Q: What does PET-OMAD-S+D3(BJ) (machine-learned potential) give for WMoSe4 (P-6m2) (remark: without LO-TO splitting)?
A: The maximum zone-center phonon frequency (no LO-TO splitting) is 358 cm⁻¹.